Calculated properties

| compound | symmetry | case | functional | remark | result |
|---|---|---|---|---|---|
| ordered AlSb₀.₇₅As₀.₂₅ | P4̄3m | Sc at the Al position (Sc_Al), ordered alloy, chemical potentials referenced to the elemental phases | r2SCAN+rVV10 with HSE06 band edges | not checked against measurements | formation energy with Fermi level in mid gap -0.43 eV; most stable charge with Fermi level in mid gap 0.00 e |
| hydroxylated α-cristobalite SiO₂(101) (4.9 OH/nm², single silanols) | - | etch step (*O)3SiF + HF(g) + H2O(g) → (*O)2SiF2 + *OH + H2O(g) (HF breaking the Si-O back bond, with H2O as the proton's relay; biaxially strained by +2%), in-plane cell area of 1.70 nm² | r2SCAN+rVV10 | not checked against measurements | co-adsorption energy of both molecules before reaction (negative if bound) -1.35 eV; reaction energy (from the separated reactants to the separated products) -0.17 eV; reaction energy (from the separated reactants to the separated products, at the best site found) -0.45 eV; reaction energy (from the separated reactants to the adsorbed products, before desorption) -0.75 eV |
| otherwise hydrogen-terminated Si(110) surface | - | band of the rock of CH3 bonded to Si (mixed with the rock of CH3 bonded to Ga; 2 modes per cell) at the reacting site after the step Ga(CH3)3(g) → Ga(CH3)2* + CH3* (at two bonded surface atoms (bare Si and bare Si)), simulation cell of 1.3 nm² | rev-vdW-DF2 | not checked against measurements; the product may have lower forms | infrared intensity (per cell, field normal to the surface) 18 km/mol |
| C-doped 2H-MoS₂ (P63/mmc) with 2.08% of S sites substituted (7.7×10²⁰ cm⁻³) | - | non-SOC calculation, bulk layered phase, ordered array of charge-neutral dopants, undoped lattice constants from r2SCAN+rVV10 | HSE06 on r2SCAN+rVV10 geometries | not checked against measurements | energy of the conduction valley at K relative to the band edge (undoped host) 0.001 eV; change on doping in the energy of the conduction valley at K relative to the band edge -0.095 eV |
| otherwise H-terminated diamond (110) surface | - | reaction Cl* + H* → HCl(g) (recombinative desorption) at two bonded surface atoms (C-Cl and C-H), surface supercell of 1.07 nm² | ωB97M-V//r2SCAN+rVV10 | not checked against measurements | reaction energy (to the separated products) 2.71 eV; reaction energy (to the adsorbed products, before desorption) 2.51 eV; desorption energy of the gaseous product 0.20 eV |
| gas-phase formation of CrO₂ClI and SiH₂ClI from CrO₂Cl₂ and SiH₂I₂ via ligand exchange | - | - | ωB97M-V//ωB97X-D3(BJ) | - | Eckart tunneling factor at the highest transition state (100 °C) 1; Eckart tunneling factor at the highest transition state (200 °C) 1; Eckart tunneling factor at the highest transition state (300 °C) 1; Eckart tunneling factor at the highest transition state (400 °C) 1 |
| second transition state in the aqueous cleavage of the Si-O bond of Si(NH2)(OH)2-OSiH3 (a cluster model of silicon oxynitride) by H2F3⁻ | - | 3 further explicit waters, etchant at 1 mol/L, associative path; at this point: Si-F forms and H transfer | B3LYP-D4/C-PCM | - | Si-O distance (bond to the leaving group) 1.690 Å; magnitude of the imaginary frequency 130 cm-1; Si-F distance (forming bond) 2.287 Å; angle between the forming bond and the bond to the leaving group 170 degrees |
| HCOOH adsorbed on Ir(211) precovered with 1.6 (MeCp) per nm² | - | 1.82 nm² cell | r2SCAN+rVV10//rev-vdW-DF2 | the same calculation in rev-vdW-DF2 missed its lab check on clean surfaces | adsorption energy (negative if bound) -1.32 eV |
| Si₃Ge (P-4m2) doped with beryllium to 7.5×10²⁰ cm⁻³ (2.08% of the silicon sites) | - | ordered alloy, neutral dopants (periodic supercell), site neighbored by 2 Si and 2 Ge, pristine r2SCAN lattice, site symmetry mm2, spin-orbit coupling excluded | LAK on r2SCAN geometries | not checked against measurements; another form is close in energy, and other methods may prefer it | Fermi level below the valence band edge (undoped host with as many holes in jellium) 0.419 eV |
| wurtzite GaN | P6₃mc | vacancy–Mn complex (V_Ga–Mn_Ga), charge +1, spin 2, about C1 symmetry, nucleus: Ga with 4 N at 1.93 to 1.94 Å, 4.53 Å from the atom with the most spin | PBEsol on HSE06 geometries | a state with opposed spins is lower; the ground state is unsure | quadrupole coupling eQVzz/h of ⁶⁹Ga 7.70 MHz; net spin on the atom (in its Voronoi cell) 0.001 electrons |
| monoclinic HfO2 | P21/c | Ba on Hf's site next to Nb on Hf's site, charge -2, spin 1/2, about C1 symmetry, nucleus: Ba with 7 O at 2.37 to 2.59 Å, part of the defect, 3.34 Å from the atom with the most spin | r2SCAN on HSE06 geometries | - | net spin on the atom (in its Voronoi cell) 0.000 electrons |
| MgO | Fm-3m | Sc on Mg's site, charge +1 | r²SCAN | such values missed their lab check | initial-state O 1s binding-energy shift from the perfect crystal (mean over 6 atoms 2.1 Å from the defect's centre) 0.90 eV |